First-principles data

Formula	Symmetry	Method	Cell volume per atom [Å^3/atom]
Ga3Al2P3As2	R3m	PET-OMAD-S (machine-learned potential)	21.2
I-copper tungsten sulfide	-	rVV10	21.6